First-principles data

[r²SCAN+rVV10] NaTaN2 [R-3m]: V/N = 12 Å^3/atom